Simulation summary

crystal, space group, system, method, remark, result
monoclinic HfO2, P2_1/c, "Si at the Hf position next to a missing O atom, lowest formation energy configuration for each q", HSE06, the supercell may bias an open shell's anisotropy; not checked against measurements, "formation energy shift per percent of tensile biaxial (001) strain, q = -1, at EF = EV -49 meV/%; dE^f/dε under [100] uniaxial tension, charge state -1, EF = EV -87 meV/%"
InGaZnO4, P2/m, "Hf on In's site next to Li on Zn's site, with its cations ordered, in its lowest form at each charge", HSEsol, the supercell may bias an open shell's anisotropy; not checked against measurements, "formation energy shift per percent of tensile biaxial (001) strain, q = +1, at EF = EV 29 meV/%; dE^f/dε under [100] uniaxial tension, charge state +1, EF = EV -7 meV/%"